DFT results

Calculations on the point defect B_i^× in AlCuTi2 in P4/mmm (32-atom cell) with r²SCAN yield a density of states within about 0.4 eV of the Fermi level of 0.617 states/eV per atom, a spin polarisation near the Fermi level of 6.53 %, a net spin moment of the cell of 11.42 μB and a largest spin moment on one atom of 0.619 μB.
With r²SCAN, we obtain for MoSi3C4 in P3m1 (remark: doubtful: the average over energy may be far from the value at the Fermi level itself, and can even change the other way) a density of states within about 0.4 eV of the Fermi level of 0.286 states/eV per atom.
Calculations on the point defect Sb_Zn in ZnSiAs2 in R3m (1 in 7) with revPBE yield a density of states within about 0.4 eV of the Fermi level of 0.234 states/eV per atom.
With PBE, we obtain for Pt7NiGeSi7 in Pm a density of states within about 0.4 eV of the Fermi level of 0.271 states/eV per atom and an energy of mixing from Ni8GeSi7 and Pt8GeSi7 in the Pm structure of 1.540 meV/atom.
Calculations on the point defect V_P^× (next to 1 Mo, 4 Ta and 1 W) in MoWTa2P4 in Amm2 (24-atom cell) with r2SCAN+D3(BJ)-ATM yield a density of states within about 0.4 eV of the Fermi level of 0.429 states/eV per atom.
With r2SCAN+rVV10, we obtain for BaSr5GaBiO2 in P4/mmm a density of states within about 0.4 eV of the Fermi level of 0.185 states/eV per atom.
Calculations on the point defect V_Rh^× in TiRh2Mn in Fm-3m (32-atom cell) with PBEsol yield a density of states within about 0.4 eV of the Fermi level of 0.523 states/eV per atom, a spin polarisation near the Fermi level of 9.78 %, a net spin moment of the cell of 36.34 μB and a largest spin moment on one atom of 3.650 μB.
With LAK, we obtain for Zr substituting for La (15-fold site) in LaSi in Cmcm (6.25% Zr) a density of states within about 0.4 eV of the Fermi level of 0.639 states/eV per atom.
With RPBE, we obtain for the point defect Cu_W in W (1 in 32) a density of states within about 0.4 eV of the Fermi level of 0.467 states/eV per atom.
Calculations on TaMoS4 in P-6m2 with rev-vdW-DF2 (remark: doubtful) yield a density of states within about 0.4 eV of the Fermi level of 0.336 states/eV per atom.
Calculations on Pd substituting for Rh (next to 6 Rh and 6 Ti) in Ti3Rh5 in Pbam (10% Pd) with PBE (remark: doubtful: the average over energy may be far from the value at the Fermi level itself, and can even change the other way) yield a density of states within about 0.4 eV of the Fermi level of 0.537 states/eV per atom.
With PBE, we obtain for the point defect N_O (next to 2 Ru and 1 W) in RuWO4 in Cmmm (under -2% of biaxial strain in the (010) plane ({110} on the underlying tetragonal axes), 1 in 16) a density of states within about 0.4 eV of the Fermi level of 0.444 states/eV per atom.
With PBEsol, we obtain for VW3Ge2Si6 in C2/m a density of states within about 0.4 eV of the Fermi level of 0.256 states/eV per atom.
With r2SCAN+rVV10, we obtain for In2GaS4 in P3m1 a density of states within about 0.4 eV of the Fermi level of 0.353 states/eV per atom.
With PBEsol, we obtain for the point defect C_i^× in C49 HfSi2 in Cmcm (30-atom cell) a density of states within about 0.4 eV of the Fermi level of 0.290 states/eV per atom.
Calculations on the point defect Sb_Si (site 4 of 4) in MoSi4C5 in P3m1 (1 in 16) with revTPSS yield a density of states within about 0.4 eV of the Fermi level of 0.225 states/eV per atom.
With rev-vdW-DF2, we obtain for a neutral O interstitial in HfMoSe3Te in P3m1 (24-atom cell) a density of states within about 0.4 eV of the Fermi level of 0.258 states/eV per atom.
With r²SCAN, we obtain for the point defect Rh_Pb^× (8-fold site) in shandite-type Pb2Rh3Se2 (28-atom cell) a density of states within about 0.4 eV of the Fermi level of 0.618 states/eV per atom.
With PBE, we obtain for IrCaS3 in Cmcm (remark: doubtful) a density of states within about 0.4 eV of the Fermi level of 0.602 states/eV per atom.
With rev-vdW-DF2, we obtain for the point defect V_Se^× in HfSeTe in P3m1 (27-atom cell) a density of states within about 0.4 eV of the Fermi level of 0.414 states/eV per atom.
Calculations on ordered GaSb0.75P0.25 in P-43m with PBEsol (remark: doubtful) yield a density of states within about 0.4 eV of the Fermi level of 0.045 states/eV per atom.
With r²SCAN, we obtain for the point defect W_Mo^× in MoW2Nb2 in I4/mmm (25-atom cell) a density of states within about 0.4 eV of the Fermi level of 0.510 states/eV per atom.
With PBEsol, we obtain for V substituting for Zr in rock-salt ZrN in Fm-3m (1 in 16) a density of states within about 0.4 eV of the Fermi level of 0.338 states/eV per atom, a spin polarisation near the Fermi level of 4.24 %, a net spin moment of the cell of 1.114 μB and a largest spin moment on one atom of 1.186 μB.
Calculations on ordered PdTe0.5Se1.5 in P21 with r²SCAN yield a density of states within about 0.4 eV of the Fermi level of 0.551 states/eV per atom.
With PBE, we obtain for the point defect P_Si (next to 3 C) in CSi3 in R3m (1 in 21) (remark: doubtful) a density of states within about 0.4 eV of the Fermi level of 0.155 states/eV per atom.
With r2SCAN+rVV10, we obtain for V substituting for Ta in TaW2MoN4 in P-3m1 (1 in 4) a density of states within about 0.4 eV of the Fermi level of 0.426 states/eV per atom.
Calculations on the point defect Pb_In (site 4 of 4) in BiIn2Pd2 in P3m1 (25% Pb) with PW91 yield a density of states within about 0.4 eV of the Fermi level of 0.450 states/eV per atom.
With r²SCAN, we obtain for Ge substituting for Ti in HfTiN2 in Pmmn (1 in 8) a density of states within about 0.4 eV of the Fermi level of 0.322 states/eV per atom.
Calculations on Nb2TaHf2CN4 in Cm with PBE yield a density of states within about 0.4 eV of the Fermi level of 0.355 states/eV per atom.
With GFN1-xTB (tight binding), we obtain for TiZrSe3S in Amm2 (remark: doubtful: it relaxed to a cell whose proportions differ from the given one's by over 8%) a density of states within about 0.4 eV of the Fermi level of 0.832 states/eV per atom, a highest zone-centre vibration of the computed cell of 330.1 cm⁻¹ and an energy of mixing from ZrTiS4 and ZrTiSe4 in the Cmmm structure of -1.475 meV/atom.
Calculations on the point defect Mg_Au^× in AuAg3Mg4 in Im-3m (64-atom cell) with rev-vdW-DF2 yield a density of states within about 0.4 eV of the Fermi level of 0.288 states/eV per atom.
Calculations on Al3Co in Pm-3m with PBE yield a density of states within about 0.4 eV of the Fermi level of 0.400 states/eV per atom.